Hf3Zr3MnInBi in P3, 2 + 2 superlattice
functional: r²SCAN
crystallographic density Dx: 10.19 g/cm3
mean nearest-neighbour (NN) spacing: 2.830 angstrom
a-axis length: 7.935 angstrom
c: 7.102 angstrom
mean Zr–neighbor distance (2 nearest neighbors): 2.827 angstrom
mean Hf–neighbor distance (2 nearest neighbors): 2.797 angstrom

GaZnNi2Pd2Hf2 in P-4m2, (2+2) SL
functional: r²SCAN
crystallographic density Dx: 11.46 g/cm3
mean nearest-neighbour (NN) spacing: 2.678 angstrom
mean Ga–neighbor distance (8 nearest neighbors): 2.687 angstrom
mean Zn–neighbor distance (8 nearest neighbors): 2.683 angstrom

Pt3Pd3Ta2Mg4 in Pmma, (2+2) SL
functional: r²SCAN
crystallographic density Dx: 12.00 g/cm3
mean nearest-neighbour (NN) spacing: 2.740 angstrom
mean Pt–neighbor distance (12 nearest neighbors): 2.819 angstrom
mean Pd–neighbor distance (12 nearest neighbors): 2.822 angstrom

SrGa3Al in I4mm
functional: r²SCAN
crystallographic density Dx: 5.051 g/cm3
mean nearest-neighbour (NN) spacing: 2.743 angstrom
a-axis length: 4.446 angstrom
c: 10.77 angstrom
mean Sr–neighbor distance (16 nearest neighbors): 3.442 angstrom

RuFeSrBaO6 in R-3m, (2+2) SL
functional: HSE
crystallographic density Dx: 6.388 g/cm3
mean nearest-neighbour (NN) spacing: 2.117 angstrom
a-axis length: 5.604 angstrom
c: 27.40 angstrom
mean Sr–neighbor distance (12 nearest neighbors): 2.781 angstrom
mean Ba–neighbor distance (12 nearest neighbors): 2.820 angstrom

MoVGe4 in Cmmm, (1+1) SL
functional: r²SCAN
crystallographic density Dx: 8.187 g/cm3
mean nearest-neighbour (NN) spacing: 2.654 angstrom
a-axis length: 4.659 angstrom
lattice constant b: 8.184 angstrom
c: 4.654 angstrom
mean Mo–neighbor distance (10 nearest neighbors): 2.698 angstrom

MoReS2SeTe in P3m1, (1+1) SL
functional: r²SCAN+D3(BJ)
crystallographic density Dx: 7.736 g/cm3
mean nearest-neighbour (NN) spacing: 2.472 angstrom
a-axis length: 3.243 angstrom
c: 13.03 angstrom
mean Mo–neighbor distance (6 nearest neighbors): 2.467 angstrom
mean Re–neighbor distance (6 nearest neighbors): 2.565 angstrom

AuAgTi6 in Pm-3, (1+1) SL
functional: r²SCAN
crystallographic density Dx: 7.401 g/cm3
mean nearest-neighbour (NN) spacing: 2.615 angstrom
a-axis length: 5.102 angstrom
mean Au–neighbor distance (12 nearest neighbors): 2.849 angstrom
mean Ag–neighbor distance (12 nearest neighbors): 2.856 angstrom

MgCdTeSe in Cm, 4 + 4 superlattice
functional: r²SCAN
crystallographic density Dx: 5.784 g/cm3
mean nearest-neighbour (NN) spacing: 2.802 angstrom
a-axis length: 13.64 angstrom
lattice constant b: 4.115 angstrom
c: 14.28 angstrom
lattice parameter β (conventional cell): 100.2 degrees

TiZrBa2O6 in P4mm, (1+1) SL
functional: HSE
crystallographic density Dx: 6.116 g/cm3
mean nearest-neighbour (NN) spacing: 2.135 angstrom
a-axis length: 5.746 angstrom
c: 4.192 angstrom
mean Ti–neighbor distance (6 nearest neighbors): 2.016 angstrom
mean Zr–neighbor distance (6 nearest neighbors): 2.097 angstrom

ZrHfTeSe in Pm, (2+2) SL
functional: r²SCAN
crystallographic density Dx: 8.784 g/cm3
mean nearest-neighbour (NN) spacing: 2.779 angstrom
a-axis length: 6.807 angstrom
lattice constant b: 3.647 angstrom
c: 14.51 angstrom
lattice parameter β (conventional cell): 90.01 degrees

MoWCoNi in P4/nmm, 1 + 1 superlattice
functional: GGA-PBEsol
crystallographic density Dx: 12.94 g/cm3
mean nearest-neighbour (NN) spacing: 2.615 angstrom
a-axis length: 3.718 angstrom
c: 7.379 angstrom
mean Mo–neighbor distance (12 nearest neighbors): 2.625 angstrom
mean W–neighbor distance (12 nearest neighbors): 2.620 angstrom

Cu3Si in Pmmn
functional: r²SCAN
crystallographic density Dx: 7.788 g/cm3
mean nearest-neighbour (NN) spacing: 2.507 angstrom
a-axis length: 4.085 angstrom
lattice constant b: 5.144 angstrom
c: 4.438 angstrom
mean Si–neighbor distance (12 nearest neighbors): 2.541 angstrom

Co2Cu3Pd3 in Pmmn, 2 + 2 superlattice
functional: r²SCAN
crystallographic density Dx: 10.10 g/cm3
mean nearest-neighbour (NN) spacing: 2.521 angstrom
a-axis length: 3.827 angstrom
lattice constant b: 7.660 angstrom
c: 7.042 angstrom
mean Cu–neighbor distance (12 nearest neighbors): 2.597 angstrom

ZnCdC2N4 in R-3m, 2 + 2 superlattice
functional: r²SCAN
crystallographic density Dx: 4.483 g/cm3
mean nearest-neighbour (NN) spacing: 1.492 angstrom
a-axis length: 3.390 angstrom
c: 57.56 angstrom
mean Cd–neighbor distance (6 nearest neighbors): 2.336 angstrom
mean Zn–neighbor distance (6 nearest neighbors): 2.228 angstrom

CaCe3Se2S2 in Pmm2, 2 + 2 superlattice
functional: GGA-PBEsol
crystallographic density Dx: 5.992 g/cm3
mean nearest-neighbour (NN) spacing: 2.811 angstrom
a-axis length: 4.045 angstrom
lattice constant b: 8.148 angstrom
c: 11.48 angstrom
mean Se–neighbor distance (6 nearest neighbors): 2.894 angstrom

PbPtPdYb in P4/mmm, (2+2) SL
functional: r²SCAN
remark: doubtful: two programs disagree under PBEsol
crystallographic density Dx: 14.36 g/cm3
mean nearest-neighbour (NN) spacing: 2.892 angstrom
c: 16.85 angstrom
mean Pd–neighbor distance (12 nearest neighbors): 2.900 angstrom

TiGeO4 in P21, 2 + 2 superlattice
functional: r²SCAN
crystallographic density Dx: 2.885 g/cm3
mean nearest-neighbour (NN) spacing: 1.764 angstrom
a-axis length: 5.584 angstrom
lattice constant b: 5.129 angstrom
c: 7.416 angstrom
lattice parameter β (conventional cell): 90.46 degrees

Sn2Ni3Cu3 in P-6m2, (1+1) SL
functional: r²SCAN
crystallographic density Dx: 9.477 g/cm3
mean nearest-neighbour (NN) spacing: 2.571 angstrom
a-axis length: 5.367 angstrom
c: 4.244 angstrom
mean Ni–neighbor distance (12 nearest neighbors): 2.645 angstrom
mean Cu–neighbor distance (12 nearest neighbors): 2.653 angstrom

GaAlPd2 in P4/mmm, (1+1) SL
functional: r²SCAN
crystallographic density Dx: 8.965 g/cm3
mean nearest-neighbour (NN) spacing: 2.644 angstrom
a-axis length: 3.071 angstrom
c: 6.080 angstrom
mean Al–neighbor distance (8 nearest neighbors): 2.637 angstrom
mean Ga–neighbor distance (8 nearest neighbors): 2.664 angstrom

IrRuLaAsSi in P4mm, (2+2) SL
functional: r²SCAN
crystallographic density Dx: 9.795 g/cm3
mean nearest-neighbour (NN) spacing: 2.567 angstrom
a-axis length: 4.183 angstrom
c: 20.74 angstrom
mean Ir–neighbor distance (4 nearest neighbors): 2.477 angstrom
mean Ru–neighbor distance (4 nearest neighbors): 2.396 angstrom

Ti2W2S5Se3 in Cm
functional: r²SCAN+D3(BJ)
crystallographic density Dx: 6.167 g/cm3
mean nearest-neighbour (NN) spacing: 2.433 angstrom
a-axis length: 24.64 angstrom
lattice constant b: 3.272 angstrom
c: 5.761 angstrom
lattice parameter β (conventional cell): 93.76 degrees

BaCo2GaAs in Cmme, 2 + 2 superlattice
functional: GGA-PBEsol
crystallographic density Dx: 6.948 g/cm3
mean nearest-neighbour (NN) spacing: 2.503 angstrom
a-axis length: 5.662 angstrom
lattice constant b: 12.04 angstrom
c: 11.21 angstrom
mean Ga–neighbor distance (4 nearest neighbors): 2.350 angstrom

Ru2Hf2SiGe in P-6m2, (2+2) SL
functional: r²SCAN
crystallographic density Dx: 11.26 g/cm3
mean nearest-neighbour (NN) spacing: 2.598 angstrom
a-axis length: 4.248 angstrom
c: 12.46 angstrom
mean Ge–neighbor distance (3 nearest neighbors): 2.453 angstrom
mean Si–neighbor distance (3 nearest neighbors): 2.453 angstrom

LaCmBr3Cl3 in P-6, (1+1) SL
functional: GGA-PBEsol
crystallographic density Dx: 5.647 g/cm3
mean nearest-neighbour (NN) spacing: 2.938 angstrom
a-axis length: 7.609 angstrom
c: 4.293 angstrom
mean Cl–neighbor distance (3 nearest neighbors): 2.911 angstrom
mean Br–neighbor distance (3 nearest neighbors): 3.023 angstrom

InCuTb2C in P4/mmm
functional: GGA-PBEsol
crystallographic density Dx: 8.949 g/cm3
mean nearest-neighbour (NN) spacing: 2.390 angstrom
a-axis length: 4.926 angstrom
c: 3.887 angstrom
mean Tb–neighbor distance (2 nearest neighbors): 2.463 angstrom

Gd2RbKSe2S2 in P2/m, (1+1) SL
functional: GGA-PBEsol
crystallographic density Dx: 4.893 g/cm3
mean nearest-neighbour (NN) spacing: 2.916 angstrom
a-axis length: 7.152 angstrom
lattice constant b: 4.134 angstrom
c: 7.930 angstrom
lattice parameter β (conventional cell): 106.9 degrees

HgCdSe2 in P-4m2, (3+3) SL
functional: r²SCAN
crystallographic density Dx: 6.673 g/cm3
mean nearest-neighbour (NN) spacing: 2.667 angstrom
a-axis length: 4.364 angstrom
c: 18.46 angstrom
mean Cd–neighbor distance (4 nearest neighbors): 2.660 angstrom
mean Hg–neighbor distance (4 nearest neighbors): 2.679 angstrom

LaSc3P4 in Cmmm
functional: r²SCAN
crystallographic density Dx: 3.909 g/cm3
mean nearest-neighbour (NN) spacing: 2.709 angstrom
a-axis length: 7.820 angstrom
lattice constant b: 11.05 angstrom
c: 3.911 angstrom
mean P–neighbor distance (6 nearest neighbors): 2.766 angstrom

GaAlAg2O4 in R-3m, (2+2) SL
functional: HSE
crystallographic density Dx: 6.776 g/cm3
mean nearest-neighbour (NN) spacing: 1.995 angstrom
a-axis length: 2.942 angstrom
c: 73.83 angstrom
mean Ga–neighbor distance (6 nearest neighbors): 1.979 angstrom
mean Al–neighbor distance (6 nearest neighbors): 1.941 angstrom

PtNi3 in I4/mmm
functional: GGA-PBEsol
crystallographic density Dx: 13.24 g/cm3
mean nearest-neighbour (NN) spacing: 2.543 angstrom
a-axis length: 3.600 angstrom
c: 7.185 angstrom
mean Ni–neighbor distance (12 nearest neighbors): 2.544 angstrom

In2AuAg in P21/c, (2+2) SL
functional: r²SCAN
crystallographic density Dx: 10.50 g/cm3
mean nearest-neighbour (NN) spacing: 2.828 angstrom
a-axis length: 8.646 angstrom
lattice constant b: 5.937 angstrom
c: 6.588 angstrom
lattice parameter β (conventional cell): 90.01 degrees